PBEsol gives a neutral V_Cr center in intermetallic Cr2Ir9Ni [P4/mmm, no. 123] (48-atom cell, μ_i = μ_i(pure element)) a formation energy of 3.12 eV.
GAM predicts that a neutral Sb_Ga center in GaBAsSb [Pmm2, no. 25] (32-atom cell, μ_i = μ_i(pure element)) (remark: doubtful: it includes the strain energy of another functional's geometry) has a formation energy of 2.62 eV.
r²SCAN gives a neutral V_O center in titanium ruthenium oxide TiRuO3 [R-3, no. 148] (40-atom cell, μ_i = μ_i(pure element)) a formation energy of 4.05 eV.
N12 gives a neutral Pd vacancy in V2Pd [Fd-3m] (24-atom cell, V-rich) (remark: doubtful: it includes the strain energy of another functional's geometry) a formation energy of 4.02 eV.
HSE06 predicts that a neutral V_Ta center in intermetallic TaWCr4 [F-43m, no. 216] (24-atom cell, μ_i = μ_i(pure element)) (remark: doubtful: it includes the strain energy of another functional's geometry) has a formation energy of 3.99 eV.
r²SCAN gives a neutral Pt vacancy (site 4 of 4) in HfPt4Se9Te [P3m1] (45-atom cell, from the pure elements) (remark: doubtful: it includes the strain energy of another functional's geometry) a formation energy of 3.72 eV.
SCAN+rVV10 predicts that a neutral V_Ag center (next to 6 Ag and 6 Cu) in intermetallic Ag2Cu2Al [P3m1, no. 156] (40-atom cell, μ_i = μ_i(pure element)) (remark: doubtful: it includes the strain energy of another functional's geometry) has a formation energy of 1.22 eV.
r²SCAN gives a neutral V_Cd center (site 3 of 3) in magnesium cadmium zinc oxide MgCd3Zn2O6 [Pm, no. 6] (24-atom cell, μ_i = μ_i(pure element)) a formation energy of 5.38 eV.
HSE06 gives a neutral v_Al center in intermetallic V6AlSn [Pm-3, no. 200] (32-atom cell, μ_i = μ_i(pure element)) (remark: doubtful: it includes the strain energy of another functional's geometry) a formation energy of 3.94 eV.
r2SCAN+rVV10 gives a neutral Cu_Te center (next to 1 Cu, 1 Hg and 2 In) in copper mercury indium telluride CuHgInTe3 [Cm, no. 8] (36-atom cell, μ_i = μ_i(pure element)) (remark: doubtful) a formation energy of 2.71 eV.
PBEsol+D3(BJ) predicts that a neutral Li vacancy in NaLiSiH6 [P312] (72-atom cell, from the pure elements) (remark: doubtful: it includes the strain energy of another functional's geometry) has a formation energy of 3.48 eV.
PBEsol gives a neutral As_i center in HfAsO4F [C2/m, no. 12] (28-atom cell, μ_i = μ_i(pure element)) a formation energy of 1.93 eV.